iodine-doped 2H-MoS<sub>2</sub> (P63/mmc) at a doping level of 7.7×10²⁰ atoms/cm³ (2.08% S-site substitution), non-SOC calculation, bulk layered phase, ordered array of charge-neutral dopants, undoped lattice constants from r2SCAN+rVV10
functional: HSE06 on r²SCAN+rVV10 geometries
remark: not checked against measurements
calculated intrinsic band gap of the host material: 1.489 eV

4H-SiC (P63mc) at a substitutional Be doping level of 7.6×10²⁰/cm³ (1.56% of C lattice sites), ordered array of neutral impurities on quasi-cubic (k) sites, 4 nearest-neighbor Si, pure host's r2SCAN lattice, local symmetry 3m, spin-orbit coupling neglected
functional: HSE06 on r²SCAN geometries
remark: not checked against measurements
calculated intrinsic band gap of the host material: 3.136 eV

InAlP2 (P-4m2) with Cd on 3.12% of the In sites (3.4×10²⁰ cm⁻³), ordered alloy, periodic array of neutral dopants, at the undoped r2SCAN lattice, no spin-orbit coupling
functional: DFT-r2SCAN
remark: not checked against measurements
calculated intrinsic band gap of the host material: 1.919 eV

2H-WS2 (P63/mmc) with Ti on 4.17% of the W sites (7.7×10²⁰ cm⁻³), bulk layered crystal, periodic array of neutral dopants, at the undoped r2SCAN+rVV10 lattice, no spin-orbit coupling
functional: HSE06 on r²SCAN+rVV10 geometries
remark: not checked against measurements
calculated intrinsic band gap of the host material: 1.576 eV
calculated HOMO–LUMO gap of the doped supercell over the sampled k-points: 0.281 eV

ZnTe (space group F-43m) doped with N to 1.1×10²¹ cm⁻³ (6.25% substitution of Te), neutral dopants in a periodic supercell, lattice constants fixed at the undoped r2SCAN+rVV10 values, without SOC
functional: TASK on r²SCAN geometries
remark: not checked against measurements
calculated intrinsic band gap of the host material: 2.618 eV

BP (F-43m) with O on 6.25% of the P sites (2.7×10²¹ cm⁻³), periodic array of neutral dopants, at the undoped r2SCAN lattice, site symmetry 3m, no spin-orbit coupling
functional: HSE06 on r²SCAN geometries
remark: not checked against measurements
calculated intrinsic band gap of the host material: 1.964 eV

Zn2SnO4 (P4122) with W on 25% of the Sn sites (3.1×10²¹ cm⁻³), periodic array of neutral dopants, at the undoped r2SCAN lattice, no spin-orbit coupling
functional: DFT-r2SCAN
remark: not checked against measurements
calculated intrinsic band gap of the host material: 2.006 eV

AlSb (F-43m) with Cd on 6.25% of the Al sites (1.1×10²¹ cm⁻³), periodic array of neutral dopants, at the undoped r2SCAN+rVV10 lattice, no spin-orbit coupling
functional: LAK on r²SCAN geometries
remark: not checked against measurements
calculated intrinsic band gap of the host material: 1.645 eV

P63mc ZnO containing 1.2×10²¹ cm⁻³ of Tl_Zn substitutional defects (2.78% of Zn sites), periodic dopants in charge state q = 0, undoped lattice parameters from r2SCAN, w/o SOC
functional: DFT-r2SCAN
remark: not checked against measurements
calculated intrinsic band gap of the host material: 1.232 eV

monoclinic Ga<sub>2</sub>O<sub>3</sub> (β phase, C2/m) with a substitutional V density of 6.3×10²⁰/cm³ (1.67% of the Ga lattice sites), neutral dopant in a periodic supercell, site coordinated by 6 O, undoped r2SCAN lattice parameters, without SOC
functional: TASK on r²SCAN geometries
remark: not checked against measurements
calculated intrinsic band gap of the host material: 4.060 eV

copper-doped ZnTe (F-43m) with a dopant concentration of 5.6×10²⁰ atoms/cm³ (3.12% of the zinc replaced), neutral dopants in a periodic supercell, lattice constants fixed at the undoped r2SCAN+rVV10 values, without SOC
functional: DFT-r2SCAN
remark: not checked against measurements
calculated intrinsic band gap of the host material: 1.862 eV

selenium-doped AlAs (F-43m) with a dopant concentration of 6.8×10²⁰ atoms/cm³ (3.12% of the arsenic replaced), periodic dopants in charge state q = 0, undoped lattice parameters from r2SCAN, w/o SOC
functional: LAK on r²SCAN geometries
remark: not checked against measurements
calculated intrinsic band gap of the host material: 2.167 eV